1. the reaction NCCN* → 2 CN* on Ru(10-15): r2SCAN+rVV10//rev-vdW-DF2 (remark: not checked against measurements) energy of reaction with all species adsorbed separately -2.01 eV